Computed values

formula, symmetry, system, functional, average volume per atom [Å³/atom]
Pt2Se3Te, P3m1, -2% uniaxial strain along [1-100], optB88-vdW, 23
ZrNbCO, P4/mmm, -, r²SCAN, 12
ScZrAuZn, P4mm, -, r2SCAN+D3(BJ), 19
TiTa4Mo, C2/m, -1.5% strain applied along the [100] axis, EAM (force field), 17
Pb3SnS4, P4/mmm, -, HISS, 26
FrKBr2, R-3m, -, PBEsol, 42
Sn2CSi5, P-42m, -, HSE06, 20
Nb3CoAl3Si2, P-62m, -, r²SCAN, 15
CPb3, P3m1, -, PBEsol, 26
HfZrSn2O8, C2, -, PBEsol, 11
CaLa2Ga3, P4/mmm, -2.4% strain applied along the [001] axis, HSE06, 26
Ag4TiTe3S, Cm, -, HSE06, 28
Li3TaSe2Te2, Cmm2, +0.75% strain applied along the [010] axis, r²SCAN, 34
FeZn3Te4, P-42m, -, PET-OMat-S (machine-learned potential), 29
GaAlTe2Se, Cmc21, -, vdW-DF2, 31
Al3InGa2As2P4, C2, -, HSE06, 22
AuPdIn, C2/m, -, r2SCAN+SOC, 18
Cd4SSe2Te, P-4m2, -, Stillinger-Weber (force field), 28
La3Y3InGa2Ge3, C2, under biaxial strain of +3% in the (001) plane, PBEsol, 26
BiSbTe2I2, Pm, -, rVV10, 38
TiAuIn2, P4/mmm, -1.2% uniaxial strain along [001], PET-OMat-S (machine-learned potential), 20
NbFeSb, F-43m, -1% biaxial strain in the (001) plane, r²SCAN, 17
MgIn2HfO6, R3, -1.5% strain applied along the [11-20] axis, PBEsol, 12
Ag2P2O7, C2/m, -, r²SCAN, 13